Simulation summary

the reaction SiHCl3* → SiHCl2* + Cl* on Si-terminated MnP-type RhSi(011) (axes b < a < c) precovered with 3.8 PF3 per nm², 1.58 nm² cell; harmonic transition-state theory on RPBE//rev-vdW-DF2 (remark: may be too fast, as any rise to the separated fragments isn't counted; the reactant is unbound in this method, so this means little); 200 °C forward rate constant, log10(k/s⁻¹): -11.3; 300 °C forward rate constant, log10(k/s⁻¹): -7.3; 400 °C forward rate constant, log10(k/s⁻¹): -4.4
amorphous indium zinc oxide with an atomic In:Zn ratio of 1:1, Zn atom (bonded to 4 O; 3.88 Å from the defect) at interstitial H (charge -1; as H on metal; nearest metals Zn at 1.6 Å, In at 2.0 Å, In at 2.7 Å, Zn at 2.7 Å and Zn at 2.8 Å); DFT-r2SCAN (remark: not checked against measurements; a learned potential made the glass; usually not the lowest form at this charge; includes a lasting rearrangement of the glass; without the cell's charged background, about 0.2 eV higher per unit of positive charge; with the core hole its sign may differ); Zn 1s XPS binding energy shift (initial-state approximation) referenced to the mean of all Zn sites in the defect-free film: 0.10 eV; change in the atom's initial-state Zn 1s binding energy on introducing the defect: 0.29 eV
amorphous indium zinc oxide with an atomic In:Zn ratio of 1:2, Zn atom (bonded to 4 O at 1.95 to 2.02 Å) (the higher in coupling of 2 such), defect-free, quenched sample 7; LAK on r2SCAN geometries (remark: such values missed their lab check; a learned potential made the glass); ⁶⁷Zn quadrupolar coupling constant C_Q: 9.8 MHz
cubic cobalt aluminide (space group No. 221), in biaxial tension in (111), equal strains in the plane, free along its normal; DFT-r2SCAN (remark: run without spin, though a magnetic state lies lower at the highest stress); interatomic distance of the most elongated Co-Al neighbor pair at 0% applied biaxial strain: 2.442 angstrom; interatomic distance of the most elongated Co-Al neighbor pair at 0.8% applied biaxial strain: 2.458 angstrom; interatomic distance of the most elongated Co-Al neighbor pair at 2% applied biaxial strain: 2.483 angstrom; interatomic distance of the most elongated Co-Al neighbor pair at 4% applied biaxial strain: 2.525 angstrom; interatomic distance of the most elongated Co-Al neighbor pair at 6% applied biaxial strain: 2.568 angstrom; interatomic distance of the most elongated Co-Al neighbor pair at 8% applied biaxial strain: 2.610 angstrom
Ge(111), with one H on each top Ge atom, after adsorbing 4.8 HCl per nm², removal of one surface atom as GeCl2(g), 1.25 nm² cell; RPBE//r2SCAN+rVV10 (remark: not checked against measurements; a rebuilt layer, which a real surface needn't reach; an upper bound); lowest removal energy found among the sites, with any ligands supplied by the surface: 1.40 eV
beta-gallium oxide (space group No. 12), Li_Ga-Fe_Ga associate, charge 0, spin 5/2, on the Ga site with 4 O at a mean 1.84 Å and the Ga site with 6 O at a mean 2.00 Å, about C1 symmetry, nucleus: O with 2 Ga at 1.85 to 1.97 Å and 1 Fe at 1.93 Å, 1.93 Å from the atom with the most spin; DFT-HSE06; site-projected net spin of p character (PAW sphere): 0.055 electrons
OH-terminated anatase TiO2(001) (4.7 terminal OH nm⁻²), F atom (bonded to 2 Ti of the surface) of reacted NF3 (split into NO (with O from the slab, with no bond to the surface) and 3 × F (on Ti)), coverage 0.78 per nm²; HSE06 ΔSCF on r2SCAN+rVV10 geometries (remark: its lab check passed, but had no case like this; the real surface's full reconstruction is left out; other products may be lower); F 1s core-level binding energy (CLBE, from the surface's pre-adsorption vacuum level, aligned to one measured peak): 690.61 eV
AlP:Mg (F-43m, N_Mg = 3.8×10²⁰ cm⁻³, 1.56% of Al sites), periodic array of neutral dopants, at the undoped r2SCAN lattice, no spin-orbit coupling; DFT-r2SCAN (remark: not checked against measurements); hole Fermi energy (Ev − EF) with the acceptors replaced by host atoms and their holes compensated by jellium: 0.080 eV
an N dangling bond (backed by two Si) with added F near the interface of Si3N4 on the polar faces of GaN, 2.7 Å into the amorphous Si3N4 from interface 1, the Ga face, (0001), of GaN against Si3N4; DFT-HSE06 (remark: one site in one model; the site was built around H, so may be tight; a lower structure may be missing; the passivant doesn't stay bonded at the defect; the defect moves or rebonds away from this site; not checked against measurements); binding energy Eb referenced to an isolated F atom, positive for a bound state, with the defect charge unchanged at -1: 2.10 eV; binding energy relative to an isolated F atom with the Fermi level at midgap of GaN (positive = bound): 2.10 eV; fluorine binding energy referenced to the isolated atom in the n-type limit (Fermi energy at the CBM of GaN, positive if favorable): 3.40 eV
H2 on Co/Si-terminated CoSi(100) with 8.5 preadsorbed Cl atoms/nm², 1.17 nm² cell; rev-vdW-DF2 (remark: this method missed its lab check on clean surfaces; the surface itself rearranges); adsorption energy E_ads (negative = bound): -0.11 eV; adsorption energy penalty vs. the clean surface (positive = weaker binding): 0.55 eV
pristine Al(111), ordered monolayer of the alkyne C12H5F17 (R-C≡CH → RCC* + ½ H2, R = 1H,1H,2H,2H-perfluorodecyl), 2.9 molecules per nm², 1 per cell; BEEF-vdW on rev-vdW-DF2 geometries (remark: not checked against measurements); work function of the surface without the monolayer: 4.26 eV
silicon, S_Si-Ge_Si associate, charge +1, spin 1/2, about C3v symmetry; PBEsol on HSE06 geometries; combined contribution of all germanium atoms to the net spin magnetisation: 0.23 electrons; combined contribution of all sulfur atoms to the net spin magnetisation: 0.05 electrons; combined contribution of all silicon atoms to the net spin magnetisation: 0.72 electrons
the reaction Ti(CH3)2Cp2(g) + 2 SiH3N(CH3)2(g) → TiSi2(s) + 2 CpH(g) + 2 CH3NCH2(g) + 1/2 C2H4(g) + 3 H2(g) + CH4(g); rev-vdW-DF2 (remark: this method missed its lab check, putting depositions too far uphill); reaction energy (electronic): 2.61 eV; ΔrG at 200 °C, pi = 1 bar for every gas: -1.26 eV; ΔrG at 300 °C, pi = 1 bar for every gas: -1.98 eV; ΔrG at 400 °C, pi = 1 bar for every gas: -2.69 eV
4H-silicon carbide, Si_C-Mg_Si associate, 4H polytype, charge +3, spin 1/2, on the quasi-cubic site of C and the quasi-cubic site of Si, about Cs symmetry, nucleus: C with 4 Si at 1.91 to 1.93 Å and 1 Mg at 2.52 Å, 1.91 Å from the atom with the most spin, mean of 2 alike; DD-PBE0 on HSE06 geometries; A_iso(¹³C): 16.8 MHz; axial component b of the carbon-13 hyperfine tensor (A∥ = a + 2b): 3.34 MHz; spin density integrated over the atom's Voronoi cell: 0.033 electrons
amorphous oxide with a metal composition of In:Ga:Zn = 3:1:1, O atom (bonded to 1 In, 1 Ga and 2 Zn; 3.40 Å from the defect) at an O vacancy with one H 2.8 Å away (charge -1; as H on metal; the missing O was bonded to 3 In; the metals nearest to the vacant site are In at 1.6 Å, In at 1.8 Å, In at 2.3 Å, In at 3.2 Å and Ga at 3.6 Å); LAK on r2SCAN geometries (remark: such values missed their lab check; a learned potential made the glass; it may ionize in a larger cell; metals trap two of the electrons, and in HSE06 such forms are almost never as stable as charge +1); ¹⁷O quadrupolar coupling constant C_Q: 2.21 MHz
lone Au adatom on stepped Zn(0001) at the B step (triangular microfacet); RPBE (remark: the same calculation in r2SCAN+rVV10 missed its lab check on metal adatoms; the adatom is metastable, as it's lower once it enters or rearranges the surface); adatom adsorption energy at the lower step edge, referenced to the isolated atom (negative if bound): -2.629 eV
aqueous cleavage of the Si-As bond of SiH2(OH)-AsH2 (a cluster model of arsenic-doped silicon) by water (helped by H3PO4), 3 further explicit waters, etchant at 1 mol/L, direct path with no adduct; LC-ωPBE-D3(BJ)/SMD//B3LYP-D4 (remark: this method missed its lab check); ΔG‡ at 25 °C (maximum rise in G from the reactants or any prior minimum): 67.6 kJ/mol; log₁₀(k_TST/s⁻¹) per bond (25 °C, [etchant] = 1 M): 1.0
cubic scandium oxide (space group No. 206), V_O-Al_Sc associate, in its lowest form at each charge; DFT-HSE06 (remark: the supercell may bias an open shell's anisotropy; not checked against measurements); defect level E(+1/0) − Ev, hydrostatic strain with ΔV/V₀ = -1.5%: 4.388 eV; defect level E(+1/0) − Ev, hydrostatic strain with ΔV/V₀ = +1.5%: 4.406 eV; Ev-referenced +1/0 charge-state transition energy at -2% biaxial strain in the (001) plane, most favourable orientation: 4.327 eV; Ev-referenced +1/0 charge-state transition energy at +2% biaxial strain in the (001) plane, most favourable orientation: 4.342 eV; ε(+1/0) − E_VBM for the lowest-energy orientation under [110] uniaxial stress at -1% strain: 4.391 eV; ε(+1/0) − E_VBM for the lowest-energy orientation under [110] uniaxial stress at +1% strain: 4.388 eV
C-doped BAs (F-43m, 3.12% of As sites substituted, 1.1×10²¹ cm⁻³), periodic array of neutral dopants, at the undoped r2SCAN lattice; DFT-r2SCAN (remark: not checked against measurements); average linear lattice expansion if the cell were free to relax: -0.631 %; Δa/a per unit doping concentration: -5.53 Å^3; computed lattice-strain contribution to the doping-induced band gap change: -0.020 eV
hexagonal lanthanum oxide (space group No. 164), V_O-Al_La associate, charge +1, at a 6-fold site of O, C1 but nearly Cs symmetry, local vibrational mode: the 2nd highest of 4, mainly a stretch of O-Al; PBEsol at r2SCAN's lattice (remark: its lab check passed, but had no case like this); harmonic frequency: 638 cm^-1
m-zirconia, O_i-Nb_Zr associate, charge 0, spin 1/2, about C1 symmetry, nucleus: Zr with 7 O at 2.06 to 2.30 Å, 3.13 Å from the atom with the most spin; DD-PBE0 on HSE06 geometries (remark: this charge is never the stable one); spin density integrated over the atom's Voronoi cell: -0.008 electrons
amorphous gallium zinc oxide with an atomic Ga:Zn ratio of 1:5, O atom (bonded to 1 Ga and 3 Zn at 1.87 to 2.12 Å), defect-free, quenched sample 4; r2SCAN with semicore states (remark: such values missed their lab check; a learned potential made the glass); ¹⁷O quadrupolar coupling constant C_Q: -3.04 MHz
amorphous oxide with a metal composition of In:Ga:Zn = 1:3:6, O atom (bonded to 1 In, 1 Ga and 2 Zn; 3.52 Å from the defect) at interstitial H (charge -1; as a hydroxyl; nearest metals Ga at 2.3 Å, Zn at 2.3 Å, Zn at 2.6 Å, Zn at 2.7 Å and Zn at 2.8 Å); LAK on r2SCAN geometries (remark: such values missed their lab check; a learned potential made the glass; metals trap two of the electrons, and in HSE06 such forms are almost never as stable as charge +1); ¹⁷O quadrupolar coupling constant C_Q: 1.39 MHz
solid Ga(C8H14NO)(NMe2)2 (C8H14NO has SMILES CC([O-])=CC(C)=NC(C)C), molecular crystal, space group P21/c, 4 formula units per primitive cell; rev-vdW-DF2 (remark: this method missed its lab check on differences between like compounds; this functional's sublimation energies depend on the pseudopotentials); heat of sublimation at 298 K: 116.9 kJ/mol